DFT results

According to DFT (PBEsol), a (111) surface slab of Ni6Zn2N (film thickness ~12 Å, plane indexed on the ordered lattice) has a computed VBM–CBM gap of 0.00 eV.

According to DFT (PBEsol), Hg3SeTe2 in Cm has a computed VBM–CBM gap of 0.00 eV.

According to HSE06 hybrid DFT, a LiPoO2Br(001) slab in P2_1/m (slab thickness = 7.2 Å) has a computed VBM–CBM gap of 2.79 eV.

At the r2SCAN+SOC level, a Zr2TaSi2(100) slab in P4/mbm (slab thickness = 6.8 Å) shows a computed VBM–CBM gap of 0.00 eV.

At the HSE06 hybrid DFT level, HfCrP in P-62m shows a computed VBM–CBM gap of 0.00 eV.

According to HSE06 hybrid DFT, Y2Mg3Ge2 in P-1 has a computed VBM–CBM gap of 0.00 eV.

According to DFT-LDA, a ScV2Ga4(101) slab in I4/mmm (slab thickness = 8.0 Å) has a computed VBM–CBM gap of 0.00 eV.

At the v2-sregTM level, a Bi2AsTe(10-10) slab in R-3m (slab thickness = 7.8 Å) shows a computed VBM–CBM gap of 0.00 eV.

At the N12 level, a Mg2PdSn2(001) slab in I4_1/amd (slab thickness = 14.7 Å) shows a computed VBM–CBM gap of 0.00 eV.

According to DFT (PBEsol), a Ta4Ru5Zn(110) slab in P4/mmm (slab thickness = 6.7 Å) has a computed VBM–CBM gap of 0.00 eV.

At the DFT (PBEsol) level, a ThAsS(100) slab in P4/nmm (slab thickness = 6.0 Å) shows a computed VBM–CBM gap of 0.00 eV.

Experiment gives bulk GaAs (F-43m) a band gap of 1.4 eV (300 K). At the HSEsol level, a gallium monoarsenide(100) slab in P4_2/mnm (slab thickness = 6.9 Å) shows a computed VBM–CBM gap of 1.47 eV.